Within vdW-DF-cx, As substituting for Se in a sheet of BeSe (12.5% As) (remark: doubtful) is found to have a work function of 5.58 eV.
Within GW (G0W0 from r2SCAN), a neutral V-on-Ta antisite in TaVO5 (space group Pmc21) (28-atom cell) is found to have a calculated widest DOS gap near the Fermi level EF of 2.870 eV and a calculated HOMO-LUMO gap of 2.870 eV.
triclinic As9Se4S2 (space group P-1) was studied in r2SCAN+D3(BJ) (remark: doubtful: the cells may differ in a second way, such as a distortion that only some of them made, so their differences needn't come from the stated change), where its average DOS within approximately ±0.4 eV of the Fermi level equals 0.391 states/eV per atom and its mixing energy relative to As3Se2 and As3S2 in the R-3m structure equals -6.590 meV/atom.
Within HSE, Si-site B (B_Si) (next to 2 Ge and 2 Si) in monoclinic Ge2Si (space group C2) (1 out of 16) is found to have a calculated widest DOS gap near the Fermi level EF of 1.212 eV and a calculated HOMO-LUMO gap of 0.000 eV.
Within HSE, the hexagonal Ca2LaGa6(10-10) surface (space group P6/mmm) (19.1 Å slab) (remark: doubtful: it includes the strain energy of another functional's geometry) is found to have a surface energy γ of 1.22 J/m^2.
the trigonal WTi2SiC4(11-20) surface (space group P3m1) (8.1 Å slab) was studied in r²SCAN, where its surface energy γ equals 1.98 J/m^2.
Within r²SCAN, a (001) slab of Ag2In (film thickness ca. 12 Å, {0001} surface in the underlying hexagonal setting, Au substitution at the outermost In positions) is found to have a work function of 4.66 eV.
A neutral C vacancy defect (Va_C) (site 1 of 3) in rhombohedral Hf4VC5 (space group R-3m) (30-atom host supercell) was studied in r²SCAN, where its average DOS within approximately ±0.4 eV of the Fermi level equals 0.218 states/eV per atom.
the tetragonal PbSn4SeTe4(100) surface (space group I4/mmm) (8.8 Å slab) was studied in LAK (remark: doubtful: it includes the strain energy of another functional's geometry), where its surface energy γ equals 0.09 J/m^2.
tetragonal Ba5Mg (space group P4/mmm) was studied in r2SCAN+D3(BJ), where its volume equals 57.3 Å³ per atom.
Within PET-MAD-S 1.6 (machine-learned potential), the tetragonal BaPtGa3(100) surface (space group I4mm) (13.4 Å slab) is found to have a surface energy γ of 0.83 J/m^2.
the monoclinic ScBiO4(001) surface (space group P2/c) (5.3 Å slab) was studied in HSE, where its surface energy γ equals 1.18 J/m^2.
Within HSE, the hexagonal CoNi3(11-20) surface (space group P-6m2) (7.4 Å slab) (remark: doubtful: the cells may be in different spin or electronic states, so their differences needn't come from the stated change) is found to have a net spin moment of 1.11 μB per atom.
Within r²SCAN, monoclinic Zr2TiN2 (space group C2/m) is found to have a length of lattice vector a of 10.17 Å, a length of lattice vector b of 4.684 Å, a unit-cell edge length c of 6.219 Å, a ρ of 6.348 g/cc, an average nearest-neighbor distance ⟨dNN⟩ of 2.119 Å and a ∠(a, c) of the conventional cell of 114.2 degrees.
Within r²SCAN, C substituting for N in Zr2InN (space group P63/mmc) (1 in 8) is found to have a length of lattice vector a of 3.301 Å, a unit-cell edge length c of 14.90 Å, an avg. dopant–NN distance (6 neighbors) of 2.285 Å and a ΔV/V (per-atom volumes) of 0.595 %.
orthorhombic Sr2ZnP2 (space group Ibam) was studied in GGA-PBEsol, where its calculated VBM–CBM gap equals 0.64 eV.